Simulation summary

At the r²SCAN level, Co substituting for Fe in Fe3Sn [P63/mmc] (1 in 18) shows a near-Fermi-level density of states (DOS, window half-width ≈ 0.4 eV) of 0.519 states/eV per atom, a spin polarisation in the vicinity of the Fermi level of -27.10 %, a net spin magnetic moment per cell of 44.46 μB and a largest single-site spin moment (m_max) of 2.666 μB.

According to r²SCAN+SOC, the (001) V₃Ru surface [Cmcm, orthorhombic] (d_slab = 10.4 Å) has a near-Fermi-level density of states (DOS, window half-width ≈ 0.2 eV) of 0.902 states/eV per atom.

According to optB88-vdW, LuScCu₂O₂SeS [Imm2, orthorhombic] (remark: doubtful: it includes the strain energy of another functional's geometry) has an E_mix (ref. LuScCu₂O₂Se₂ and LuScCu₂O₂S₂, both P4mm) of 5.527 meV per atom.

At the optB88-vdW level, β-bismuth orthoniobate (remark: doubtful: it includes the strain energy of another functional's geometry) shows a formation energy of -2.31 eV/atom.